MnSbO4 [Cmmm] by r²SCAN+rVV10 → highest vibration at Γ, without the longitudinal shift 750 cm⁻¹